Simulation summary

(OH + H)/Si$_{0.5}$Ge$_{0.5}$(100) (one Si–OH and one Ge–H per dimer, alternate sides of the row), etch step (*GeH)(*Si)2Si(OH) + HF(g) → (*GeH)(*Si)2SiF + H2O(g) (HF replacing OH), at the Si that starts bonded to O at 1.66, Si at 2.35, Si at 2.36 and Ge at 2.47 Å, whose 1.66 Å bond breaks, 1.22 nm² cell | RPBE//r2SCAN+rVV10 (remark: r2SCAN+rVV10 missed its lab check on barriers; one random arrangement of the alloy) | activation barrier (from the adsorbed state): 1.13 eV | transition-state energy (relative to the separated reactants): 0.78 eV | reverse barrier (from the adsorbed products): 1.20 eV
the reaction SiH3Cl* → SiH3* + Cl* on Co/Si-terminated CoSi(100) precovered with 0.6 iPr-dad per nm², 1.56 nm² cell, iPr-dad: 1,4-diisopropyl-1,4-diazabutadiene | rev-vdW-DF2 (remark: not checked against measurements; it may split as it lands) | reaction energy (each species adsorbed separately): -0.22 eV
an extra O atom in amorphous Ni50Zr50, mean over cells, without zero-point energy | PBEsol on rescaled r2SCAN geometries (remark: not checked against measurements; a site's energy may be too low, if the glass itself settled; a most stable site has a host atom moved to another place, and a lower one may have been missed; a learned potential made the glass) | solution energy at the most stable site (per atom, from triplet O2 gas): -5.12 eV
Ru(0001) surface with a (2×2) overlayer of O in hcp hollows at 0.25 ML coverage, band of the umbrella of CH3 bonded to N (mixed with the antisymmetric deformation of CH3 bonded to N; one mode per cell) at the reacting site after the step SiMe3(NMe2) → SiMe3* + NMe2*, 1.0 nm² cell | rev-vdW-DF2 (remark: not checked against measurements; the product may have lower forms) | infrared intensity (per cell, field normal to the surface): 0.2 km/mol
first transition state in the aqueous cleavage of the Si-N bond of Si(CH3)2(NH2)-NHSiH3 (a cluster model of SiCN) by HO2⁻ (keeping its O-O bond), 3 further explicit waters, etchant at 1 mol/L, associative path; at this point: Si-O forms | ωB97M-V/SMD//B3LYP-D4 | Si-N Wiberg bond order (bond to the leaving group): 0.65 | intrinsic atomic orbital charge on the central Si: 1.56 e | intrinsic atomic orbital charge on the leaving N: -1.16 e | Si-O Wiberg bond order (forming bond): 0.18
HCN/NbSi$_2$(10-12) (Si-terminated, Si precoverage 3.9 nm⁻²), 1.53 nm² cell | optB88-vdW//rev-vdW-DF2 (remark: the same calculation in rev-vdW-DF2 missed its lab check on clean surfaces; the search may have missed a lower arrangement of the layer) | adsorption energy (negative if bound): -1.60 eV
cubic AlSb (F-43m, #216), Al PKA, bonded to 4 Sb, 144-atom cell at 0 K, kicked along [1 1 0.17], 28° from pointing at a bonded neighbour, on a line that passes 0.5 Å from the Al atom 4.3 Å ahead, one trajectory after a recoil of 15.7 eV | PBEsol on r2SCAN geometries (remark: not checked against measurements) | energy stored in the relaxed damage: 2.24 eV
AlH3(N(CH3)3) adsorbed on Al/Sc-terminated Al3Sc(111) precovered with 2.5 acac per nm², 2.03 nm² cell, acac: acetylacetonate | optB88-vdW//rev-vdW-DF2 (remark: the same calculation in rev-vdW-DF2 missed its lab check on clean surfaces; it may split as it lands; an adsorbed state may be short-lived; the clean surface's cell may differ in width) | change in adsorption energy from the clean surface (positive if weaker): 0.54 eV
amorphous InZnO_x (In/Zn = 1/5), O atom (bonded to 1 In and 3 Zn; 2.62 Å from the defect) (the lower in coupling of 2 such) at an O vacancy with one H 2.7 Å away (charge -1; as H on metal; the missing O was bonded to 4 Zn; the metals nearest to the vacant site are Zn at 1.6 Å, Zn at 1.7 Å, Zn at 1.7 Å, Zn at 2.8 Å and Zn at 3.1 Å) | HSE06 on r2SCAN geometries (remark: such values missed their lab check; a learned potential made the glass; metals trap two of the electrons, and in HSE06 such forms are almost never as stable as charge +1) | quadrupole coupling C_Q of ¹⁷O: 1.18 MHz
(Mg, W) co-doped rutile TiO$_2$ with 1 Mg and 1 W on Ti sites in 16 formula units, lowest arrangement found, stress-free, space group Fmm2, the ideal rutile cell's axes a ≤ b | DFT (PBEsol) (remark: not checked against measurements; functionals disagree on how polar it is; undoped rutile TiO2 comes out much too soft; includes local shifts around the defects) | mean polar displacement of Ti along a: 0.000 Å | mean polar displacement of Ti along b: 0.000 Å | mean polar displacement of Ti along c: 0.015 Å
amorphous indium gallium zinc oxide with an atomic ratio of In:Ga:Zn = 2:3:1, H atom (of a hydroxyl; nearest O at 1.001 and 1.66 Å; its O has Zn at 2.18 Å (which has 6 O), In at 2.20 Å (3 O), In at 2.28 Å (6 O)) at interstitial H (charge -1; as a hydroxyl; nearest metals Zn at 2.2 Å, In at 2.4 Å, In at 2.6 Å, In at 2.8 Å and Ga at 3.3 Å) | r2SCAN meta-GGA (remark: such values missed their lab check, which had only other elements; a learned potential made the glass; metals trap two of the electrons, and in HSE06 such forms are almost never as stable as charge +1) | quadrupole coupling C_Q of ²H: 0.194 MHz | field-gradient asymmetry η: 0.08
anion-site Se-doped P21/c monoclinic HfO$_2$ at 6.25% of anion sites, stress-free, Hf32O60Se4 cell | DFT-LDA (remark: not checked against measurements) | mean optical permittivity: 5.59
gas-phase dissociative electron attachment e⁻ + Nb(OMe)3 → Nb(OMe)2 + OCH3⁻ | CCSD(T)//ωB97X-D3(BJ) (remark: not checked against measurements) | thermochemical threshold energy at 0 K: 2.74 eV
reaction Ni(tmeda)Cl2(g) + 2 Zn(C2H5)2(g) → Ni(s) + 2 Zn(C2H5)Cl(g) + 3/2 C2H4(g) + 1/2 C2H6(g) + 2 C2H2(g) + 2 HCN(g) + 11/2 H2(g), tmeda: tetramethylethylenediamine | optB88-vdW//rev-vdW-DF2 (remark: this method missed its lab check, putting depositions too far uphill) | electronic reaction energy: 8.98 eV | reaction free energy with each gas at 1 bar (200 °C): -0.07 eV | reaction free energy with each gas at 1 bar (300 °C): -1.60 eV | reaction free energy with each gas at 1 bar (400 °C): -3.15 eV
HfSiO4 (I41/amd), Co on Hf's site, in its lowest form at each charge | DD-r2SCAN (remark: not checked against measurements) | relaxation volume (charge -2, Fermi level at the valence band top): 2.9 Å³ | relaxation volume (charge -2, Fermi level at the conduction band bottom): -4.9 Å³
aqueous [Bi(C5H7O2)(OH)(H2O)2]⁺, roughly square pyramidal, singlet, ligand bound by 2 carbonyl O; ligand, in any protonation state: acetylacetonate | ωB97M-V/SMD//B3LYP-D4 with no outer waters | intrinsic atomic orbital charge on Bi: 1.78 e | intrinsic atomic orbital charge on the acetylacetonate ligand: -0.46 e | intrinsic atomic orbital charge on the hydroxide ligand: -0.55 e | mean intrinsic atomic orbital charge per water ligand: 0.12 e | intrinsic atomic orbital charge on the most positive H: 0.430 e